DFT results

Li3MgTaO5 (P-1), ion: O, by: vacancy, directions: 1
functional: a learned potential (on structures that it relaxed and DFT didn't)
O vacancy migration barrier along the lowest-energy path (machine-learning potential): 2.28 eV

Fe2NiAl3 (Pmmm), (103) facet
functional: r2SCAN meta-GGA
surface energy: 1.8 J/m²